Simulation summary

With r2SCAN+rVV10, we obtain for AlHf₃S₆ (C2/m) a spectral width of the hyperbolic region of 0.00 eV, a C* value in CIELAB colour space of 28, a L* of 47, a CIE a* of 22, a CIE 1976 colour parameter b* of -17 and a lowest plasma energy ħω_p over all polarisations of 2.53 eV.